DFT results

aqueous GaCl2(H2O)-OGa(OH)2(H2O), before any attack on the bond shown by the dash | B3LYP-D4/C-PCM | Ga-O distance (bond to the leaving group): 1.914 Å
aqueous species Ga(OH)<sub>2</sub>(H<sub>2</sub>O)–OZn(OH)(H<sub>2</sub>O)<sub>2</sub>, unreacted, with the bond to be attacked shown as a dash | B3LYP-D4/C-PCM | Ga-O distance (bond to the leaving group): 1.907 Å